Computed values

platinum diselenide, 2D form, 180°-twisted bilayer with Se directly above non-interfacial Se by r2SCAN+rVV10 -> theoretical energy band gap 0.63 eV
orthorhombic Fe2Pt3PdNi2 (space group Pmm2) by DFT-r2SCAN -> theoretical energy band gap 0.00 eV
β-magnesium arsenide (space group P-3m1) by DFT-PBEsol -> theoretical energy band gap 0.89 eV [experimental value: Mg3As2 (cubic, Ia-3): band gap 2.6 eV]
SnSSe, 2D form, bilayer, one layer rotated by 180°, Se directly above S by r2SCAN+D3(BJ) -> theoretical energy band gap 0.87 eV
monoclinic CoNiGeSi (space group P21/m), (1,1) superlattice by SCAN -> theoretical energy band gap 0.00 eV
germanium carbide, 2D form, bilayer, one layer rotated by 180°, C directly above C by DFT-HSE06 -> theoretical energy band gap 2.38 eV
trigonal Rb2Au6P2IBr (space group P3m1), (2,2) superlattice by DFT-PBEsol (remark: doubtful: the gap is so narrow that the bands may be crossed or inverted) -> theoretical energy band gap 0.02 eV
ZnMnSeS (space group P3m1), 2 + 2 superlattice by DFT-PBE (remark: doubtful: the gap is so narrow that the bands may be crossed or inverted) -> theoretical energy band gap 0.14 eV
tetragonal TaMo (space group P4/nmm), (2,2) superlattice by DFT-PBEsol -> theoretical energy band gap 0.00 eV
gallium selenide, 2D form by DFT-HSE06 -> theoretical energy band gap 2.99 eV
PdCoSi2 (space group Pmmn) by optB88-vdW -> theoretical energy band gap 0.00 eV
rhombohedral Al2PAs (space group R3m) by HSE06@PBE -> theoretical energy band gap 2.06 eV